DFT results

1. Ba2HfPbO6 (space group P4/mmm): HSE03 calculated electronic band gap 1.03 eV
2. Ti₃Co₃Si₂Ge (space group P6̄): DFT (r2SCAN) D(E) averaged from about 0.4 eV below to about 0.4 eV above E_F 0.634 states/eV per atom, electron spin polarization in an energy window around E_F 7.55 %, largest local magnetic moment (spin contribution) 0.442 Bohr magnetons
3. CoNiSi (space group F4̄3m): DFT-PBEsol (remark: doubtful) D(E) averaged from about 0.4 eV below to about 0.4 eV above E_F 1.270 states/eV per atom, electron spin polarization in an energy window around E_F -49.33 %
4. wurtzite gallium phosphide (101̄0) surface, thickness t = 6.6 Å: PBE+D3 electron affinity (EA) 3.65 eV; vs experiment: GaP (cubic, F-43m): electron affinity 4 eV
5. TaNb₂C₃ (space group Immm): rev-vdW-DF2 calculated electronic band gap 0.00 eV
6. iron carbide, slab cut parallel to the (100) plane, approximately 8 Å thick: PW91 net magnetic moment μ 1.50 μB per atom
7. silicon (111) surface, hydrogen-terminated film, 15.7 Å thick: DFT (r2SCAN) surface energy referenced to the bulk and molecular H₂ 0.124 J/m^2
8. iridium oxide, slab cut parallel to the (001) plane, around 10 angstroms thick, outermost iridium swapped out for tin: DFT-PBEsol mean nearest-neighbor separation 1.959 Å, distance from a substituted site to the nearest host atom in the film 2.004 Å
9. Ca₂ZrTiO₆ (space group C2/m): GW (G₀W₀@PBE) calculated electronic band gap 4.39 eV
10. Ge₇C (space group P3m1), Vac_{C}⁰, C-rich environment, 32 atoms per supercell: PET-MAD-S 1.6 (machine-learned potential) formation energy E_f -1.36 eV
11. Ge2SiC (space group P-4m2), Al substituting for Ge, 1 in 16: DFT (r2SCAN) lattice constant a 3.544 Å, lattice parameter c 5.207 Å, average bond length at the dopant site (4 nearest neighbors) 2.231 Å, volumetric strain based on volume per atom -0.349 %
12. silver(II) oxide (101) surface (space group P4₂/mmc), thickness t = 11.1 Å: DFT-PBE (remark: doubtful: it includes the strain energy of another functional's geometry) surface formation energy 0.40 J/m^2